Computed values

Formula	System	Method	Remark	Result
glassy InGaZnO4	Zn atom (bonded to 5 O; to 4 O without the defect; 3.03 Å from the defect) at interstitial H (charge -1; as H on metal; nearest metals Ga at 1.8 Å, In at 1.9 Å, Ga at 2.7 Å, Zn at 3.0 Å and In at 3.1 Å)	HSE06 on r2SCAN geometries	such values missed their lab check; a learned potential made the glass; usually not the lowest form at this charge	C_Q(⁶⁷Zn) -31.1 MHz
amorphous GaZnO_x (Ga/Zn = 1/1)	Zn atom (bonded to 3 O and 1 H; to 4 O without the defect; 1.66 Å from the defect) at an O vacancy holding one H (charge -1; as H on metal; the missing O was bonded to 2 Ga and 2 Zn; nearest metals Ga at 1.3 Å, Zn at 1.8 Å, Zn at 2.1 Å, Zn at 3.2 Å and Zn at 3.4 Å)	LAK on r2SCAN geometries	such values missed their lab check; a learned potential made the glass; metals trap two of the electrons, and in HSE06 such forms are almost never as stable as charge +1	C_Q(⁶⁷Zn) 25.7 MHz
amorphous 1:3:2 indium-gallium-zinc oxide	Zn atom (bonded to 4 O and 1 H; to 4 O without the defect; 1.84 Å from the defect) at an O vacancy holding one H (charge +1; as H on metal; the missing O was bonded to 2 Ga and 1 Zn; nearest metals Ga at 1.7 Å, Zn at 1.9 Å, Ga at 2.1 Å, Ga at 2.9 Å and In at 3.5 Å)	LAK on r2SCAN geometries	such values missed their lab check; a learned potential made the glass	C_Q(⁶⁷Zn) 15.8 MHz
amorphous 3:1:2 indium-gallium-zinc oxide	Zn atom (bonded to 4 O; to 5 O without the defect; 3.61 Å from the defect) at an O vacancy holding one H (charge -1; as H on metal; the missing O was bonded to 2 In, 1 Ga and 1 Zn; nearest metals Zn at 1.9 Å, Ga at 2.0 Å, In at 2.1 Å, In at 2.4 Å and Ga at 3.4 Å)	LAK on r2SCAN geometries	such values missed their lab check; a learned potential made the glass; it may ionize in a larger cell; metals trap two of the electrons, and in HSE06 such forms are almost never as stable as charge +1	C_Q(⁶⁷Zn) 19.2 MHz
amorphous 1:1:2 indium-gallium-zinc oxide	Zn atom (neighbours O at 1.97, 1.97 and 1.99 Å; H at 1.65 Å; nearest metal Zn at 2.78 Å; 1.65 Å from the defect) at an O vacancy holding one H (charge -1; as H on metal; the missing O was bonded to 1 In, 1 Ga and 2 Zn; nearest metals Zn at 1.9 Å, Zn at 1.9 Å, In at 2.5 Å, Ga at 2.9 Å and In at 3.4 Å)	LAK on r2SCAN geometries	such values missed their lab check; a learned potential made the glass; it may ionize in a larger cell; metals trap two of the electrons, and in HSE06 such forms are almost never as stable as charge +1; includes a lasting rearrangement of the glass	C_Q(⁶⁷Zn) 24.9 MHz; EFG asymmetry parameter η 0.01
amorphous 2:1:1 indium-gallium-zinc oxide	Zn atom (bonded to 5 O; to 4 O without the defect; 2.29 Å from the defect) at interstitial H (charge -1; as a hydroxyl; nearest metals Zn at 2.1 Å, Zn at 2.3 Å, Ga at 2.3 Å, In at 2.7 Å and In at 3.0 Å)	HSE06 on r2SCAN geometries	such values missed their lab check; a learned potential made the glass; it may ionize in a larger cell; metals trap two of the electrons, and in HSE06 such forms are almost never as stable as charge +1	C_Q(⁶⁷Zn) 18.0 MHz
amorphous In-Ga-Zn oxide (In:Ga:Zn = 1:2:1)	Zn atom (bonded to 5 O; 3.92 Å from the defect) at interstitial H (charge +1; as a hydroxyl; nearest metals Zn at 2.4 Å, Ga at 2.4 Å, In at 2.4 Å, Ga at 2.8 Å and In at 2.8 Å)	DFT (r2SCAN)	such values missed their lab check; a learned potential made the glass	C_Q(⁶⁷Zn) -16.7 MHz; EFG asymmetry parameter η 0.72
amorphous 5:1:3 indium-gallium-zinc oxide	Zn atom (bonded to 4 O; 3.65 Å from the defect) at interstitial H (charge -1; as H on metal; nearest metals In at 1.8 Å, Ga at 2.0 Å, Ga at 2.6 Å, Zn at 2.8 Å and In at 3.4 Å)	LAK on r2SCAN geometries	such values missed their lab check; a learned potential made the glass; usually not the lowest form at this charge	C_Q(⁶⁷Zn) 29.3 MHz
amorphous In-Ga-Zn oxide (In:Ga:Zn = 4:1:1)	Zn atom (bonded to 4 O at 1.91 to 2.06 Å), defect-free, quenched sample 1	r2SCAN with semicore states	such values missed their lab check; a learned potential made the glass; the sign means little, as η is near 1	C_Q(⁶⁷Zn) 24.6 MHz
amorphous 2:1:2 indium-gallium-zinc oxide	Zn atom (bonded to 5 O; to 4 O without the defect; 2.51 Å from the defect) at interstitial H (charge +1; as a hydroxyl; nearest metals Zn at 2.5 Å, Zn at 2.5 Å, Zn at 2.5 Å, In at 2.6 Å and In at 2.7 Å)	HSE06 on r2SCAN geometries	such values missed their lab check; a learned potential made the glass; the structure isn't a minimum in HSE06	C_Q(⁶⁷Zn) 9.4 MHz
amorphous 2:1:3 indium-gallium-zinc oxide	Zn atom (bonded to 4 O; 3.38 Å from the defect) at an O vacancy holding one H (charge +1; as H on metal; the missing O was bonded to 2 In, 1 Ga and 1 Zn; nearest metals In at 2.1 Å, In at 2.3 Å, Ga at 2.3 Å, Zn at 3.0 Å and Zn at 3.4 Å)	HSE06 on r2SCAN geometries	such values missed their lab check; a learned potential made the glass	C_Q(⁶⁷Zn) 21.6 MHz
amorphous InZnO_x (In/Zn = 1/3)	Zn atom (bonded to 4 O at 1.94 to 2.02 Å), defect-free, quenched sample 2	DFT (r2SCAN)	such values missed their lab check; a learned potential made the glass	C_Q(⁶⁷Zn) 13.8 MHz; EFG asymmetry parameter η 0.81
amorphous 4:2:3 indium-gallium-zinc oxide	Zn atom (bonded to 4 O; to 5 O without the defect; 2.83 Å from the defect) at an O vacancy holding one H (charge +1; as H on metal; the missing O was bonded to 1 In, 1 Ga and 2 Zn; nearest metals Ga at 1.7 Å, Zn at 2.1 Å, In at 2.5 Å, Zn at 2.8 Å and Zn at 3.5 Å)	DFT (r2SCAN)	such values missed their lab check; a learned potential made the glass; the sign means little, as η is near 1	C_Q(⁶⁷Zn) 24.3 MHz; EFG asymmetry parameter η 0.99
amorphous GaZnO_x (Ga/Zn = 1/5)	Zn atom (bonded to 4 O; 2.45 Å from the defect) at interstitial H (charge +1; as a hydroxyl; nearest metals Zn at 2.4 Å, Zn at 2.6 Å, Zn at 2.6 Å, Zn at 2.6 Å and Zn at 2.7 Å)	HSE06 on r2SCAN geometries	such values missed their lab check; a learned potential made the glass	C_Q(⁶⁷Zn) -11.6 MHz
amorphous InZnO_x (In/Zn = 5/1)	Zn atom (bonded to 4 O; 3.66 Å from the defect) at an O vacancy holding two H (charge 0; as two H on metals; the missing O was bonded to 4 In and 1 Zn; nearest metals Zn at 1.7 Å, In at 2.4 Å, In at 2.6 Å, In at 2.7 Å and In at 2.7 Å)	DFT (r2SCAN)	such values missed their lab check; a learned potential made the glass	C_Q(⁶⁷Zn) 19.1 MHz; EFG asymmetry parameter η 0.59
amorphous Ga-Zn oxide (Ga:Zn = 1:2)	Zn atom (bonded to 4 O; 3.76 Å from the defect) at an O vacancy holding one H (charge +1; as H on metal; the missing O was bonded to 2 Ga and 1 Zn; nearest metals Ga at 1.8 Å, Zn at 1.9 Å, Zn at 2.5 Å, Ga at 3.2 Å and Zn at 3.6 Å)	DFT (r2SCAN)	such values missed their lab check; a learned potential made the glass; includes a lasting rearrangement of the glass	C_Q(⁶⁷Zn) 33.7 MHz; EFG asymmetry parameter η 0.11